Simulation summary

substrate-free HfO₂ film 6 cation layers thick, cut parallel to the (100) plane of the monoclinic P21/c crystal, HCl coverage of 1 per 27 Å² on each side | r2SCAN+rVV10 (remark: not checked against measurements) | surface stress along the 5.18 Å cell edge (tensile positive): -0.79 N/m | in-plane surface stress normal to the 5.18 Å lattice vector (positive = tensile): -0.83 N/m | magnitude of the shear component of the surface stress along the 5.18 Å axis: 0.00 N/m